Simulation summary

crystal; symmetry; theory; bulk modulus [GPa]
Cu2CdSiTe3Se; Cm; GGA-PBEsol; 59
YSc3C2Te2; P3m1; SevenNet-0 (machine-learned potential); 90
Hf2ZrPd3Zn6; Imm2; PET-MAD-S 1.6 (machine-learned potential); 128
InB4Sb5; Imm2; SevenNet-0 (machine-learned potential); 87
HgZn5Se6; P3m1; Stillinger-Weber (force field); 62
VCoGe; F-43m; r²SCAN; 195
AgPN2; I-42d; GAM; 169
CsK3BeBi2; R3m; GGA-PBEsol; 12
NbNi2Si3; P-4m2; HSE; 178
Sr2N2H; C2/c; GGA-PBEsol; 42
LaAgGa6; P4/mmm; PET-OMAD-S (machine-learned potential); 68
BaMg2S3; Immm; GGA-PBEsol; 59
Mg2LaHgP3; P6_3/mmc; HSE; 66
Zr3Cu2AuGa3Sn3; P-1; r²SCAN; 112
Ti4ZnPd; Cmmm; HSE; 137
TiAgAl2; P4mm; PET-OMat-S (machine-learned potential); 101
K3SeO4H; P-43m; SG4; 24
MgZn5S4Se2; P3m1; MACE-MPA-0 (machine-learned potential); 61
Ta2BeCo3; R-3m; MACE-MPA-0 (machine-learned potential); 209
SrPt2Hg3; P6/mmm; SevenNet-l3i5 (machine-learned potential); 78
Hf4InB2P; P-6m2; MACE-MPA-0 (machine-learned potential); 124
VCo3S4; P-43m; PET-OMat-S (machine-learned potential); 46
PtCo3; Pm-3m; WC; 249
LiTaOsPb; F-43m; PET-OMat-S (machine-learned potential); 162
Mg6S2Te3Se; P1; SevenNet-l3i5+D3(BJ) (machine-learned potential); 42
Nb3Mo3Al2C4; P3m1; GGA-PBEsol; 222
Zn2Si; Fm-3m; vdW-DF3-opt1; 80
Ga7AlSb8; R3m; GGA-PBEsol; 51
LaPdSb; F-43m; PET-OMat-S (machine-learned potential); 75
NbAg3Au; Cm; PET-OMat-S (machine-learned potential); 120
Y4AsN3; Pm-3m; PET-OMat-S (machine-learned potential); 126
ScHBrI; R3m; HSE06+D3(BJ); 37